Simulation summary

Zr-site Os (Os_Zr) in monoclinic ZrO2 (space group #14) (charge 0, spin 1, about C1 symmetry, nucleus: O with 1 Os at 1.92 Å and 2 Zr at 2.08 to 2.22 Å, 1.92 Å from the atom with the most spin) was studied in HSE06 hybrid DFT, where its ¹⁷O HFC principal value Aii (lowest in magnitude) equals 7.39 MHz, its ¹⁷O A-tensor eigenvalue of intermediate magnitude equals -9.39 MHz, its ¹⁷O HFC principal value Aii (greatest in magnitude) equals -14.8 MHz and its core correction A1c to the ¹⁷O Fermi-contact hyperfine coupling equals 8.67 MHz. Ba on Hf's site next to W on Hf's site in monoclinic HfO2 (space group P21/c) (charge +1, spin 1/2, about C1 symmetry, nucleus: O with 3 Hf at 2.05 to 2.12 Å, 2.65 Å from the atom with the most spin) was studied in HSE06 hybrid DFT (remark: a lower, rearranged state exists), where its ¹⁷O HFC principal value Aii (lowest in magnitude) equals -2.24 MHz, its ¹⁷O A-tensor eigenvalue of intermediate magnitude equals -2.38 MHz, its ¹⁷O HFC principal value Aii (greatest in magnitude) equals -14.9 MHz and its core correction A1c to the ¹⁷O Fermi-contact hyperfine coupling equals 3.31 MHz. Y on Zr's site in ZrSiO4 (space group I41/amd) (charge +1, spin 1, about C1 symmetry, nucleus: O with 1 Si at 1.67 Å, 1 Zr at 2.20 Å and 1 Y at 2.61 Å, with the most spin) was studied in HSE06 hybrid DFT, where its ¹⁷O HFC principal value Aii (lowest in magnitude) equals 19.3 MHz, its ¹⁷O A-tensor eigenvalue of intermediate magnitude equals 20.0 MHz, its ¹⁷O HFC principal value Aii (greatest in magnitude) equals -118 MHz and its core correction A1c to the ¹⁷O Fermi-contact hyperfine coupling equals 38.6 MHz. Al on Si's site next to Ga on Si's site in α-quartz SiO2 (space group P3221) (charge -1, spin 1/2, about C1 symmetry, nucleus: O with 1 Si at 1.58 Å and 1 Al at 1.70 Å, 2.71 Å from the atom with the most spin) was studied in HSE06 hybrid DFT, where its ¹⁷O HFC principal value Aii (lowest in magnitude) equals 3.09 MHz, its ¹⁷O A-tensor eigenvalue of intermediate magnitude equals 3.33 MHz, its ¹⁷O HFC principal value Aii (greatest in magnitude) equals -10.1 MHz and its core correction A1c to the ¹⁷O Fermi-contact hyperfine coupling equals 3.48 MHz. Al-site Mg neighboring Al-site C (Mg_Al–C_Al) in alpha-Al2O3 (space group #167) (charge -1, spin 1/2, about C1 symmetry, nucleus: O with 1 C at 1.40 Å and 3 Al at 1.93 to 2.23 Å, 1.4 Å from the atom with the most spin) was studied in HSE06 hybrid DFT, where its ¹⁷O HFC principal value Aii (lowest in magnitude) equals -22.8 MHz, its ¹⁷O A-tensor eigenvalue of intermediate magnitude equals -25.6 MHz, its ¹⁷O HFC principal value Aii (greatest in magnitude) equals -60.6 MHz and its core correction A1c to the ¹⁷O Fermi-contact hyperfine coupling equals 6.46 MHz. Within HSE06 hybrid DFT, Ge-site Mg (Mg_Ge) in hexagonal GeO2 (charge +2, spin 2, about C1 symmetry, nucleus: O with 1 Ge at 1.80 Å, with the most spin) (remark: a lower, rearranged state exists; the ground state is unsure) is found to have a ¹⁷O HFC principal value Aii (lowest in magnitude) of 14.1 MHz, a ¹⁷O A-tensor eigenvalue of intermediate magnitude of 19.5 MHz, a ¹⁷O HFC principal value Aii (greatest in magnitude) of -82.7 MHz and a core correction A1c to the ¹⁷O Fermi-contact hyperfine coupling of 32.2 MHz. Within HSE06 hybrid DFT, Al on Ga's site next to Fe on Ga's site in β-Ga2O3 (space group C2/m) (charge +1, spin 2, on the Ga site with 6 O at a mean 2.00 Å and the Ga site with 6 O at a mean 2.00 Å, about C1 symmetry, nucleus: O with 1 Fe at 1.86 Å, 1 Ga at 1.90 Å and 1 Al at 1.99 Å, 1.86 Å from the atom with the most spin) (remark: the ground state is unsure) is found to have a ¹⁷O HFC principal value Aii (lowest in magnitude) of -0.84 MHz, a ¹⁷O A-tensor eigenvalue of intermediate magnitude of -8.41 MHz, a ¹⁷O HFC principal value Aii (greatest in magnitude) of -13.8 MHz and a core correction A1c to the ¹⁷O Fermi-contact hyperfine coupling of 1.40 MHz. Within HSE06 hybrid DFT, Sr on Hf's site next to Ta on Hf's site in HfZrO4 (space group Pc) (polar orthorhombic phase, Hf and Zr in alternate (001) planes, charge 0, spin 1/2, about C1 symmetry, nucleus: O with 2 Hf at 2.03 to 2.14 Å and 1 Zr at 2.16 Å, 4.56 Å from the atom with the most spin) (remark: this charge is never the stable one) is found to have a ¹⁷O HFC principal value Aii (lowest in magnitude) of -0.03 MHz, a ¹⁷O A-tensor eigenvalue of intermediate magnitude of 0.07 MHz, a ¹⁷O HFC principal value Aii (greatest in magnitude) of -8.89 MHz and a core correction A1c to the ¹⁷O Fermi-contact hyperfine coupling of 2.42 MHz. Ga on Zn's site next to N on O's site in wurtzite ZnO (space group P63mc) (charge +1, spin 1/2, about Cs symmetry, nucleus: O with 1 Ga at 1.88 Å and 3 Zn at 2.02 to 2.04 Å, 3.03 Å from the atom with the most spin) was studied in HSE06 hybrid DFT, where its ¹⁷O HFC principal value Aii (lowest in magnitude) equals 0.83 MHz, its ¹⁷O A-tensor eigenvalue of intermediate magnitude equals 0.89 MHz, its ¹⁷O HFC principal value Aii (greatest in magnitude) equals -7.46 MHz and its core correction A1c to the ¹⁷O Fermi-contact hyperfine coupling equals 2.12 MHz. Within HSE06 hybrid DFT, Ti-site Ir (Ir_Ti) in rutile TiO2 (charge 0, spin 1/2, about C2h symmetry, nucleus: O with 2 Ti at 1.91 to 1.95 Å and 1 Ir at 2.02 Å, 2.02 Å from the atom with the most spin, mean of 2 alike) is found to have a ¹⁷O HFC principal value Aii (lowest in magnitude) of 0.29 MHz, a ¹⁷O A-tensor eigenvalue of intermediate magnitude of 1.30 MHz, a ¹⁷O HFC principal value Aii (greatest in magnitude) of -3.45 MHz and a core correction A1c to the ¹⁷O Fermi-contact hyperfine coupling of 0.32 MHz. A vacant Mg site neighboring O-site N (Va_Mg–N_O) in rock salt MgO (charge +1, spin 1, about Cs symmetry, nucleus: O with 5 Mg at 1.98 to 2.07 Å, 2.54 Å from the atom with the most spin, mean of 2 alike) was studied in HSE06 hybrid DFT, where its ¹⁷O HFC principal value Aii (lowest in magnitude) equals -4.07 MHz, its ¹⁷O A-tensor eigenvalue of intermediate magnitude equals -4.31 MHz, its ¹⁷O HFC principal value Aii (greatest in magnitude) equals -18.4 MHz and its core correction A1c to the ¹⁷O Fermi-contact hyperfine coupling equals 3.72 MHz.